Simulation summary

YBi$_3$Te$_6$ [P2$_1$/m] by r2SCAN+rVV10 → energy of formation -0.58 eV/atom
Ca$_2$Pt$_4$Ga$_3$Sb [P$\bar{4}$m2] by r2SCAN → nearest neighbours (Pt–Ga) 2.45 Å, nearest neighbours (Pt–Sb) 2.62 Å, nearest neighbours (Ca–Pt) 3.29 Å